[one-shot HSE06 on r2SCAN+rVV10 orbitals and geometries] unsupported (001) nanosheet comprising 6 cationic layers of orthorhombic Pca21-HfO2, polar c axis, 2 NH3 adsorbed on each surface per 26 Å² cell, surfaces labeled by the as-cut polarization (remark: not checked against measurements; the film left that phase as it relaxed, and what it became depends on the search; rough, as the bare film leaves this phase): adsorption energy per NH3 relative to the bare film (negative if favorable) = -0.653 eV
[PBEsol on r2SCAN+rVV10 geometries] a free-standing (011) film of 12 cation layers cut from polar orthorhombic (Pca21) ZrO2, polar axis c, with 3 H2O taken up on each face and 1 × (H⁺ taken off on the positive face and H⁺ added on the negative face) per 38 Å² cell (remark: not checked against measurements; rough, as the bare film leaves this phase): H2O adsorption energy per cell relative to the bare film (negative = favorable) = -6.850 eV
[one-shot HSE06 on r2SCAN+rVV10 orbitals and geometries] unsupported (011) nanosheet comprising 8 cationic layers of orthorhombic Pca21-Hf0.5Zr0.5O2, adsorbed OH⁻/H⁺ pairs at 1 per 37 Å² (anion on the positive face, cation on the negative), alternately stacked Hf and Zr planes, polar direction parallel to c (remark: not checked against measurements; rough, as the bare film leaves this phase): ΔE per surface charge pair added by H2O uptake, vs. the bare slab (negative if favorable) = -0.778 eV